First-principles data

CsCl-type RuSi, -3.6% uniaxial strain along [111] / HSE06 hybrid DFT / volume 12.1 Å³ per atom